Simulation summary

AuSbSe (Cm, no. 8)
functional: r2SCAN+rVV10
remark: without LO-TO splitting
highest zone-center phonon frequency: 166 cm-1